First-principles data

Within r2SCAN+rVV10, a neutral vacancy on the molybdenum sublattice (8-fold site) in Ta₅Mo₄Fe [P4/mmm, tetragonal] (40-atom host supercell, chemical potentials taken from the elemental phases) is found to have a formation energy of 3.72 eV.
A neutral vacancy on the hafnium sublattice in Hf₂Cr₃Mn [R3̄m, rhombohedral] (24-atom host supercell, chemical potentials taken from the elemental phases) was studied in PBEsol, where its formation energy equals 5.05 eV.
A neutral scandium antisite on the copper site in Sc₂ZrNiCu₂Al₃ [Amm2, orthorhombic] (36-atom host supercell, chemical potentials taken from the elemental phases) was studied in r²SCAN, where its formation energy equals 2.57 eV.
A neutral silver antisite on the aluminum site in Ag₆GaAl [P4/mmm, tetragonal] (32-atom host supercell, chemical potentials taken from the elemental phases) was studied in PBEsol, where its formation energy equals 0.26 eV.
Within r2SCAN+SOC, a neutral vacancy on the palladium sublattice (site 3 of 4) in Pd₃Bi [Pmma, orthorhombic] (32-atom simulation cell, Bi-rich chemical potentials) (remark: doubtful: it includes the strain energy of another functional's geometry) is found to have a formation energy of 0.31 eV.
A neutral scandium antisite on the platinum site (site 2 of 4) in Ca₂ScPt₇P₃ [I4̄m2, tetragonal] (26-atom host supercell, chemical potentials taken from the elemental phases) was studied in r2SCAN+D3(BJ)-ATM (remark: doubtful: it includes the strain energy of another functional's geometry), where its formation energy equals 0.64 eV.
A neutral vacancy on the tantalum sublattice in Ba₂TaO₄ [I4/mmm, tetragonal] (35-atom host supercell, chemical potentials taken from the elemental phases) was studied in MACE-MPA-0 (machine-learned potential), where its formation energy equals -0.74 eV.
Within r²SCAN, a neutral silver antisite on the platinum site in Pt₄Ag₅ [I4/mmm, tetragonal] (27-atom simulation cell, Ag-rich chemical potentials) is found to have a formation energy of -0.20 eV.
A neutral zirconium antisite on the copper site in ZrCu₄Zn [F4̄3m, cubic] (24-atom host supercell, chemical potentials taken from the elemental phases) was studied in r2SCAN+rVV10, where its formation energy equals 2.38 eV.
A neutral Pt vacancy (12-fold site) in CaMg2Pt9 [R-3m] (36-atom cell, from the pure elements) was studied in PBEsol (remark: doubtful: it relaxed to a cell whose proportions differ from the given one's by over 8%), where its formation energy equals 0.79 eV.
Within PBEsol, a neutral vacancy on the lanthanum sublattice in La₂YO₃ [P3̄m1, trigonal] (24-atom host supercell, chemical potentials taken from the elemental phases) is found to have a formation energy of 1.66 eV.
A neutral Cu vacancy in CaRhCu4 [F-43m] (24-atom cell, from the pure elements) was studied in r2SCAN+D3(BJ)-ATM, where its formation energy equals 1.06 eV.
Within HSE06, a neutral vacancy on the thallium sublattice in RbTlS [C2/m, monoclinic] (36-atom host supercell, chemical potentials taken from the elemental phases) (remark: doubtful: it includes the strain energy of another functional's geometry) is found to have a formation energy of 1.48 eV.
A neutral Se-on-Ag antisite in AgSn2TeSe3 [R-3m] (28-atom cell, from the pure elements) was studied in PET-OMat-S (machine-learned potential), where its formation energy equals 0.74 eV.
Within optB88-vdW, a neutral vacancy on the aluminum sublattice (site 5 of 6) in NiAgCu₂Al₆ [Cm, monoclinic] (30-atom host supercell, chemical potentials taken from the elemental phases) (remark: doubtful: it includes the strain energy of another functional's geometry) is found to have a formation energy of 0.42 eV.
A neutral gallium antisite on the silicon site in Fe₃GaSi₂ [P6/mmm, hexagonal] (36-atom host supercell, chemical potentials taken from the elemental phases) was studied in HSE06 (remark: doubtful: it includes the strain energy of another functional's geometry), where its formation energy equals 0.24 eV.
Within r²SCAN, a neutral vacancy on the boron sublattice in TlCoB₂O₆ [R3̄, rhombohedral] (30-atom host supercell, chemical potentials taken from the elemental phases) is found to have a formation energy of 8.66 eV.
Within r2SCAN+SOC, a neutral Sn vacancy (next to 3 Rh) in Mg4IrRhSn2 [P-6m2] (32-atom cell, from the pure elements) (remark: doubtful: it includes the strain energy of another functional's geometry) is found to have a formation energy of 2.95 eV.
Within MACE-MPA-0 (machine-learned potential), a neutral copper antisite on the platinum site in Pt₂NiCu₅ [Pmmm, orthorhombic] (32-atom host supercell, chemical potentials taken from the elemental phases) is found to have a formation energy of 0.42 eV.
A neutral carbon antisite on the nitrogen site (site 3 of 3) in Zr₄VC₂N₃ [Imm2, orthorhombic] (30-atom host supercell, chemical potentials taken from the elemental phases) was studied in PET-OMat-S (machine-learned potential), where its formation energy equals 1.76 eV.
Within PBEsol, a neutral zirconium antisite on the hafnium site in Hf₃Zr₃NiSb₂ [P31m, trigonal] (27-atom host supercell, chemical potentials taken from the elemental phases) is found to have a formation energy of -0.02 eV.
A neutral native nitrogen interstitial in Zr₈N₇ [C2/m, monoclinic] (30-atom simulation cell, Zr-rich chemical potentials) was studied in r²SCAN, where its formation energy equals 0.58 eV.
Within PBEsol, a neutral vacancy on the ruthenium sublattice in Y₄RuIr [C2/c, monoclinic] (24-atom host supercell, chemical potentials taken from the elemental phases) is found to have a formation energy of 1.74 eV.
Within PBEsol, a neutral molybdenum antisite on the tantalum site in Ta₂Mo₃ [I4/mmm, tetragonal] (25-atom simulation cell, Mo-rich chemical potentials) is found to have a formation energy of -0.13 eV.